Simulation summary

At the MACE-MPA-0 (machine-learned potential) level, the (001) surface of Cd2SiO4 [Fddd] (8.9 Å film) shows a specific surface energy of 0.7 J m⁻². According to HSEsol, HfNi2Si2 [I4/mmm] has an average DOS within approximately ±0.4 eV of the Fermi level of 0.358 states/eV per atom. According to PBEsol, substitutional Cu on the Co site in Co3Si [P63/mmc] (substitution level 1/18) has a substitution energy of 0.5 eV. According to HSE06, a (11-20)-oriented MgCdZn2Te4 surface [R3m] (6.6-Å-thick slab) has a calculated minimum direct band gap of 2.660 eV.